{"formula": "a-SiO2 slab with 4.1 surface OH per nm²", "case": "reaction Mo(CO)6 → Mo(CO)5* + CO at a full inhibitor layer of benzotriazole (bound by benzotriazole + OH* → C6H4N3* + H2O; 2.1 per nm²), 1.45 nm² cell", "xc": "ωB97M-V//r2SCAN+rVV10", "remark": "not checked against measurements; one patch of a glass that a learned potential made; the slab has a lower form", "transition-state energy relative to the separated reactants [eV]": 0.56, "ΔE‡ (from the adsorbed state) [eV]": 1.34, "E_TS(inhibited) − E_TS(uninhibited), each at its best site [eV]": 0.35, "E(adsorbed products) − E(separated reactants) [eV]": 0.08, "overall energy change of reaction from isolated reactants to isolated products [eV]": 0.31}